LDA predicts that C$_{10}$H$_{10}$Cl$_{2}$HgN$_{6}$O$_{2}$ (P-1) (remark: doubtful) has a hole effective mass (harmonic mean over directions) of 1.792 m₀.
LDA (VWN) predicts that HgMg$_{2}$Te$_{4}$Zn (P3m1) has a hole effective mass (harmonic mean over directions) of 0.149 m₀.
r2SCAN predicts that Sr6N2BiAs (Fm-3m) has a hole effective mass (harmonic mean over directions) of 0.247 m₀.
LDA gives ScPS4 (P-1) (-1.5% biaxial strain in the (001) plane) a hole effective mass (harmonic mean over directions) of 1.171 m₀.
LDA predicts that Pb3CdSe4 (Amm2) has a hole effective mass (harmonic mean over directions) of 0.188 m₀.
MS-PBEl gives ordered Ba$_{0.25}$Ca$_{0.75}$Te (Cmmm) a hole effective mass (harmonic mean over directions) of 0.388 m₀.
PBEsol predicts that Br$_{8}$SnSr$_{2}$ (C2/m) has a hole effective mass (harmonic mean over directions) of 0.739 m₀ and a median energy of optical transitions of 6.375 eV.
HSE06 predicts that AlBa$_{2}$O$_{6}$Ta (Fm-3m) (remark: doubtful) has a hole effective mass (harmonic mean over directions) of 1.184 m₀.